Calculated properties

GaN, H–vacancy complex (H_i–v_Ga), charge 0, spin 1, about Cs symmetry, nucleus: Ga with 4 N at 1.89 to 1.98 Å, 4.7 Å from the atom with the most spin by DD-PBE0 on HSE06 geometries (remark: the isotropic part lacks core polarization) → isotropic hf interaction constant a of ⁶⁹Ga -10.6 MHz, dipolar hyperfine coupling T(⁶⁹Ga) (A∥ = A_iso + 2T) 1.02 MHz